At the the RPA on a reaction (on r²SCAN's orbitals) level, CuZr2S4 (space group Fd-3m) shows a mean voltage with Li down to 0.05 V by the RPA of 1.08 V.

According to the RPA on a reaction (on r²SCAN's orbitals, with some energies from r²SCAN), CuS10Ti5 (space group P-1) (remark: from its rivals) has a mean voltage with Li down to 0.05 V by the RPA of 1.25 V.

At the the RPA on a reaction (on r²SCAN's orbitals, with some energies from r²SCAN) level, CrMn3P4 (space group Pm) (remark: from its rivals) shows a mean voltage with Li down to 0.05 V by the RPA of 0.74 V.

At the the RPA on a reaction (on r²SCAN's orbitals, with some energies from r²SCAN) level, O8W3 (space group Cmmm) (remark: from its rivals) shows a mean voltage with Li down to 0.05 V by the RPA of 1.61 V.

According to the RPA on a reaction (on r²SCAN's orbitals, with some energies from r²SCAN), NiCrTiS4 (space group Imma) (remark: from its rivals) has a mean voltage with Li down to 0.05 V by the RPA of 1.51 V.